First-principles data

formula, system, theory, remark, barrier to jump into a neighbouring Zr vacancy [eV]
Zr-site Ge in amorphous Ni₅₀Zr₅₀, site average, PBEsol on r2SCAN geometries, not checked against measurements; a learned potential made the glass; only 1 site gave a value; sites were chosen for an easy hop of the host's atom, 0.31